According to HSE06, orthorhombic Cs2PtAs2 (Cmcm) has a theoretical least direct gap of 1.79 eV.